tetragonal Ga5RuU (P4/mmm), under uniaxial strain of +1.6% in the [001] direction
functional: PET-OMat-S (machine-learned potential)
strain-induced change in total energy: 1.372 meV/atom
tension-positive uniaxial stress: 1.483 GPa

Hg5SeTe4 (I-4m2), +1.8% shear strain between [001] and [110]
functional: Stillinger-Weber (force field)
strain-induced change in total energy: 0.603 meV/atom
shear stress τ: 0.326 GPa

wurtzite SeZn, under uniaxial strain of +3% in the [11-20] direction, other dimensions fixed
functional: Stillinger-Weber (force field)
strain-induced change in total energy: 6.794 meV/atom
tension-positive uniaxial stress: 3.269 GPa

cuprite (Cu2O), shear strain of +6.75% between the [110] and [001] directions
functional: PET-OMAD-S (machine-learned potential)
strain-induced change in total energy: -0.415 meV/atom
shear stress τ: 0.044 GPa

monoclinic Mg2N3Ta (C2/c), under uniaxial strain of -1.5% in the [010] direction
functional: MACE-MPA-0 (machine-learned potential)
strain-induced change in total energy: 0.799 meV/atom
tension-positive uniaxial stress: -1.355 GPa

rhombohedral graphite (C), under uniaxial strain of +2% in the [0001] direction, other dimensions fixed
functional: r2SCAN+rVV10
strain-induced change in total energy: 0.309 meV/atom
tension-positive uniaxial stress: 0.755 GPa

Ni4Cu3Zn (I4/mmm), -2.4% biaxial strain in the (100) plane
functional: MACE-MPA-0 (machine-learned potential)
strain-induced change in total energy: 14.24 meV/atom
average in-plane stress (tensile positive): -8.709 GPa

InGa3Sb2As2 (P3m1), +2.4% uniaxial strain along [1-100]
functional: PBEsol
strain-induced change in total energy: 3.681 meV/atom
tension-positive uniaxial stress: 1.811 GPa

orthorhombic ordered Mg0.25Cd0.25Zn0.25Hg0.25Te (Pmm2), under uniaxial strain of +2% in the [010] direction
functional: PET-MAD-S 1.6 (machine-learned potential)
strain-induced change in total energy: 1.715 meV/atom
tension-positive uniaxial stress: 0.821 GPa

rhombohedral Ag2GaLa4Pb (R-3m), under uniaxial strain of +3.6% in the [11-20] direction
functional: MACE-MPA-0 (machine-learned potential)
strain-induced change in total energy: 5.341 meV/atom
tension-positive uniaxial stress: 1.691 GPa

tetragonal CoTa2 (I4/mcm), under uniaxial strain of +1.5% in the [110] direction
functional: r2SCAN
strain-induced change in total energy: 1.920 meV/atom
tension-positive uniaxial stress: 2.593 GPa

hexagonal Fe2Mo (P63/mmc), biaxially strained by +0.75% in the (11-20) plane
functional: MACE-MPA-0 (machine-learned potential)
strain-induced change in total energy: 1.668 meV/atom
average in-plane stress (tensile positive): 2.851 GPa

rhombohedral AgAl2Cu3Ir2 (R3m), (0001) biaxial strain, ε∥ = +2%, ε⊥ = 0
functional: PET-MAD-S 1.6 (machine-learned potential)
strain-induced change in total energy: 13.18 meV/atom
average in-plane stress (tensile positive): 7.578 GPa

trigonal Ge4Ir (P3121), biaxially strained by -4.5% in the (0001) plane
functional: PET-OMat-S (machine-learned potential)
strain-induced change in total energy: 54.05 meV/atom
average in-plane stress (tensile positive): -11.17 GPa

K2NiF4-type Ca2GeO4 (I4/mmm), under uniaxial strain of +1.5% in the [110] direction, other dimensions fixed
functional: mBEEF
strain-induced change in total energy: 1.687 meV/atom
tension-positive uniaxial stress: 3.933 GPa

LaLuO3 (Pnma), -3.6% biaxial strain in the (100) plane
functional: SevenNet-0 (machine-learned potential)
strain-induced change in total energy: 27.57 meV/atom
average in-plane stress (tensile positive): -8.494 GPa

hexagonal BaRh2Sn (P63/mmc), (10-10) biaxial strain, ε∥ = -3%, ε⊥ = 0
functional: r2SCAN
strain-induced change in total energy: 20.26 meV/atom
average in-plane stress (tensile positive): -3.672 GPa

monoclinic CH7N7O4 (Pc), (001) biaxial strain, ε∥ = +1.5%, ε⊥ = 0
functional: r2SCAN+D3(BJ)
strain-induced change in total energy: 0.517 meV/atom
average in-plane stress (tensile positive): 0.578 GPa

tetragonal ordered Ga0.2In0.8As0.4Sb0.6 (I-4m2), under uniaxial strain of +3% in the [100] direction
functional: PBEsol
strain-induced change in total energy: 5.021 meV/atom
tension-positive uniaxial stress: 1.731 GPa

FeSi-type RuSi (P213), +0.8% uniaxial strain along [110]
functional: PET-OMAD-S (machine-learned potential)
strain-induced change in total energy: 0.566 meV/atom
tension-positive uniaxial stress: 1.845 GPa

orthorhombic LaOS (Cmce), biaxially strained by -2.4% in the (010) plane
functional: PBEsol
strain-induced change in total energy: 12.27 meV/atom
average in-plane stress (tensile positive): -4.347 GPa

CoPtNi3Al5 (I4mm), -3% biaxial strain in the (001) plane
functional: CHGNet 0.3.0 (machine-learned potential)
strain-induced change in total energy: 6.715 meV/atom
average in-plane stress (tensile positive): -2.722 GPa

4H-CSi (P63mc), shear strain of +2.4% between the [1-100] and [0001] directions
functional: Vashishta (force field)
strain-induced change in total energy: 2.284 meV/atom
shear stress τ: 2.869 GPa

NiAs-type MgTe, under uniaxial strain of -1% in the [11-20] direction
functional: PBEsol
strain-induced change in total energy: 0.518 meV/atom
tension-positive uniaxial stress: -0.640 GPa
orientationally averaged effective hole mass (harmonic average): 0.302 m_e

orthorhombic GeO4Sr2 (Fddd), under uniaxial strain of +0.8% in the [100] direction
functional: r2SCAN
strain-induced change in total energy: 0.322 meV/atom
tension-positive uniaxial stress: 0.970 GPa

C16H10HgN4S4 (C2), -2.4% biaxial strain in the (001) plane
functional: PET-OMAD-S+D3(BJ) (machine-learned potential)
strain-induced change in total energy: 1.151 meV/atom
average in-plane stress (tensile positive): -0.737 GPa

NbTe4 (P4/mcc), +2.25% uniaxial strain along [001]
functional: r2SCAN
strain-induced change in total energy: 3.956 meV/atom
tension-positive uniaxial stress: 1.883 GPa

cubic Co7Rh (Fm-3m), biaxially strained by +1.5% in the (001) plane
functional: PET-OMat-S (machine-learned potential)
strain-induced change in total energy: 3.206 meV/atom
average in-plane stress (tensile positive): 2.875 GPa

Na5H4F (R-3m), +1% biaxial strain in the (0001) plane, other dimensions held
functional: PET-MAD-S 1.6 (machine-learned potential)
strain-induced change in total energy: 0.523 meV/atom
average in-plane stress (tensile positive): 0.621 GPa

hexagonal BaSe3Ti (P63/mmc), under uniaxial strain of +1% in the [0001] direction
functional: PBEsol
strain-induced change in total energy: 0.622 meV/atom
tension-positive uniaxial stress: 0.889 GPa

TiZnAl (P63/mmc), +1% uniaxial strain along [1-100]
functional: PBEsol
strain-induced change in total energy: 0.929 meV/atom
tension-positive uniaxial stress: 1.962 GPa

monoclinic ordered Cd0.125Hg0.125Zn0.75Te (Cm), under uniaxial strain of +3% in the [010] direction, other dimensions fixed
functional: PET-OMAD-S (machine-learned potential)
strain-induced change in total energy: 5.713 meV/atom
tension-positive uniaxial stress: 1.999 GPa